defective SrHfO3 in the perovskite structure with 1 O vacancy and 1 Hf-site Ca per 8 f.u. (minimum-energy configuration among those sampled, fully optimized, P1 symmetry, a ≤ b ≤ c in pseudocubic notation) was studied in LDA (remark: the same calculation in r2SCAN+rVV10 missed its lab check; the cell is polar, so this may be a frozen ferroelectric's response), where its soft-mode frequency along a equals 40 cm-1, its soft-mode frequency along b equals 52 cm-1, its soft-mode frequency along c equals 199 cm-1, its soft-mode share of the ionic permittivity along a equals 0.28, its soft-mode share of the ionic permittivity along b equals 0.08 and its soft-mode share of the ionic permittivity along c equals 0.17. Within r2SCAN+rVV10, TiO2 in the rutile structure ((101) film strained 50% of the way to the lattice of SnO2, space group P1, the ideal rutile cell's axes) (remark: this method missed its lab check; its symmetry isn't settled; r2SCAN+rVV10 missed a lab check of how strain shifts anatase's soft mode; undoped rutile TiO2 comes out much too soft) is found to have a soft-mode frequency along a of 88 cm-1, a soft-mode frequency along b of 81 cm-1, a soft-mode frequency along c of 88 cm-1, a soft-mode share of the ionic permittivity along a of 0.58, a soft-mode share of the ionic permittivity along b of 0.16 and a soft-mode share of the ionic permittivity along c of 0.62. Within r2SCAN+rVV10, anatase-structured TiO2 (+3% biaxially strained (112) film, C2/c structure, axes as in the parent anatase cell, taking a ≤ b) (remark: this method missed its lab check; r2SCAN+rVV10 missed a lab check of how strain shifts anatase's soft mode) is found to have a soft-mode frequency along a of 217 cm-1, a soft-mode frequency along b of 217 cm-1, a soft-mode frequency along c of 323 cm-1, a soft-mode share of the ionic permittivity along a of 0.50, a soft-mode share of the ionic permittivity along b of 0.50 and a soft-mode share of the ionic permittivity along c of 0.90. Within PBEsol, La/Al co-doped CaTiO3 perovskite (2 La replacing Ca and 2 Al replacing Ti per 8 f.u.) (one special quasirandom structure, stress-free, space group P1, pseudo-cubic axes ordered a ≤ b ≤ c) (remark: the same calculation in r2SCAN+rVV10 missed its lab check; the perovskite cell's tilts and polarity may come from its cation order; the cell is polar, so this may be a frozen ferroelectric's response) is found to have a soft-mode frequency along a of 86 cm-1, a soft-mode frequency along b of 89 cm-1, a soft-mode frequency along c of 68 cm-1, a soft-mode share of the ionic permittivity along a of 0.15, a soft-mode share of the ionic permittivity along b of 0.21 and a soft-mode share of the ionic permittivity along c of 0.11.